Computed values

Cu2InAuSn2 in P-4m2 | DFT (r2SCAN) | lowest zone-centre optic mode frequency (negative when imaginary): 52.18 cm^-1
BaB₂ZrS₃O₃ in P1 | DFT (r2SCAN) | lowest zone-centre optic mode frequency (negative when imaginary): 83.22 cm^-1 | mean electronic dielectric constant ε∞: 4.546 | orientationally averaged refractive index in the long-wavelength limit: 2.132
C3IN in P21/m, at 3 GPa | DFT-LDA | lowest zone-centre optic mode frequency (negative when imaginary): 50.68 cm^-1
Cs2Li2PtO4 in C2/m | DFT (r2SCAN) | lowest zone-centre optic mode frequency (negative when imaginary): 51.17 cm^-1
rhombohedral ZnIn2S4 in R3m, +0.5% biaxial strain in the (0001) plane | r²SCAN+D3(BJ) | lowest zone-centre optic mode frequency (negative when imaginary): 34.06 cm^-1
Fe-Al-Pb compound Fe₃Al₂Pb in P-6m2 | DFT (r2SCAN) | lowest zone-centre optic mode frequency (negative when imaginary): 104.6 cm^-1
Ca2AsP7 in P1 | DFT (PBEsol) | lowest zone-centre optic mode frequency (negative when imaginary): 63.82 cm^-1
LaIr2B2N in I4/mmm | PET-OMAD-S (machine-learned potential) | lowest zone-centre optic mode frequency (negative when imaginary): 42.35 cm^-1
TaRu4Al3 in Pmmm | DFT (PBEsol) | lowest zone-centre optic mode frequency (negative when imaginary): 98.78 cm^-1 | electron-phonon coupling strength λ: 0.279 | electron mean free path at 300 K: 9.279 nm
Pt-Ir-Cu compound PtIr₂Cu₃ in P-6m2, +2.25% biaxial strain in the (0001) plane, other dimensions held | MACE-MPA-0 (machine-learned potential) | lowest zone-centre optic mode frequency (negative when imaginary): 40.68 cm^-1
NbW₄RuC₆ (niobium tungsten ruthenium carbide) in P-6m2 | DFT (PBEsol) | lowest zone-centre optic mode frequency (negative when imaginary): 69.50 cm^-1 | phonon resistivity ρph perpendicular to c at T = 300 K: 24.65 micro-ohm cm | phonon-limited electrical resistivity ρc at 300 K: 498.5 micro-ohm cm | electron mean free path at 300 K: 5.096 nm
CdMg₃S₃Se in R3m | DFT (PBEsol) | lowest zone-centre optic mode frequency (negative when imaginary): 37.34 cm^-1 | mean electronic dielectric constant ε∞: 4.766 | orientationally averaged refractive index in the long-wavelength limit: 2.183 | Δn (ne − no): -0.019